Calculated properties

W<sub>7</sub>N<sub>8</sub> (No. 65), (010)-oriented surface, slab: large by learned potential, on a structure that it relaxed and DFT didn't -> adsorption energy of O by a learned potential, on a structure that it relaxed and DFT didn't 0.30 eV
ScTaN (P4/nmm), (001) surface, slab: large by learned potential, on a structure that it relaxed and DFT didn't -> adsorption energy of O by a learned potential, on a structure that it relaxed and DFT didn't -0.94 eV
MnFe3Pt5 (Cm), (001) surface, slab: large by learned potential, on a structure that it relaxed and DFT didn't -> adsorption energy of O by a learned potential, on a structure that it relaxed and DFT didn't 1.02 eV
PrHg3Te (Cmcm), (010) surface, slab: large by learned potential, on a structure that it relaxed and DFT didn't -> adsorption energy of O by a learned potential, on a structure that it relaxed and DFT didn't 2.88 eV, adsorption energy of OOH by a learned potential, on a structure that it relaxed and DFT didn't 4.81 eV, adsorption energy of O less that of OOH by a learned potential, on a structure that it relaxed and DFT didn't -1.93 eV
CsTi2W7Si18N36 (P-6m2), (0001) surface, slab: large by learned potential, on a structure that it relaxed and DFT didn't -> adsorption energy of O by a learned potential, on a structure that it relaxed and DFT didn't 1.59 eV
Sc<sub>2</sub>GeTe (No. 166), (10-14)-oriented surface, slab: large by learned potential, on a structure that it relaxed and DFT didn't -> adsorption energy of O by a learned potential, on a structure that it relaxed and DFT didn't -0.92 eV
Pt<sub>3</sub>Ge (No. 148), (0001)-oriented surface, slab: large by learned potential, on a structure that it relaxed and DFT didn't -> adsorption energy of O by a learned potential, on a structure that it relaxed and DFT didn't 1.53 eV, adsorption energy of OH by a learned potential, on a structure that it relaxed and DFT didn't -0.01 eV, adsorption energy of O less that of OH by a learned potential, on a structure that it relaxed and DFT didn't 1.54 eV
Ca<sub>4</sub>NiFeMo<sub>2</sub>O<sub>12</sub> (No. 2), (011)-oriented surface by learned potential, on a structure that it relaxed and DFT didn't -> adsorption energy of O by a learned potential, on a structure that it relaxed and DFT didn't 0.91 eV, adsorption energy of CO by a learned potential, on a structure that it relaxed and DFT didn't -1.42 eV, adsorption energy of O less that of CO by a learned potential, on a structure that it relaxed and DFT didn't 2.33 eV
Sc<sub>2</sub>PN (No. 194), (10-10)-oriented surface, slab: large by learned potential, on a structure that it relaxed and DFT didn't -> adsorption energy of O by a learned potential, on a structure that it relaxed and DFT didn't -1.35 eV
Y2Se3 (Fddd), (010) surface by learned potential, on a structure that it relaxed and DFT didn't -> adsorption energy of O by a learned potential, on a structure that it relaxed and DFT didn't 0.91 eV, adsorption energy of S by a learned potential, on a structure that it relaxed and DFT didn't -0.19 eV, adsorption energy of O less that of S by a learned potential, on a structure that it relaxed and DFT didn't 1.11 eV
MnRhPdGa (No. 11), (001)-oriented surface, slab: large by learned potential, on a structure that it relaxed and DFT didn't -> adsorption energy of O by a learned potential, on a structure that it relaxed and DFT didn't 0.41 eV, adsorption energy of CO by a learned potential, on a structure that it relaxed and DFT didn't -0.88 eV, adsorption energy of O less that of CO by a learned potential, on a structure that it relaxed and DFT didn't 1.30 eV
Pd<sub>2</sub>ZrTe<sub>4</sub> (No. 156), (0001)-oriented surface by learned potential, on a structure that it relaxed and DFT didn't -> adsorption energy of O by a learned potential, on a structure that it relaxed and DFT didn't 0.27 eV, adsorption energy of OH by a learned potential, on a structure that it relaxed and DFT didn't 0.53 eV, adsorption energy of O less that of OH by a learned potential, on a structure that it relaxed and DFT didn't -0.26 eV